DFT results

- SrIn6Sn4 (#187): DFT-r2SCAN plasma frequency 4.38 eV, rms Fermi velocity 6.64 ×10⁵ m/s, resistivity times mean free path 19.0 ×10⁻¹⁶ Ω m², lowest plasma frequency 4.11 eV, highest plasma frequency 4.87 eV, resistivity times mean free path along best axis 15.5 ×10⁻¹⁶ Ω m²